When Bi2Si2O7 (C2/m) is calculated with DFT-PBEsol (remark: without LO-TO splitting), the highest Γ-point phonon frequency is 1040 cm-1.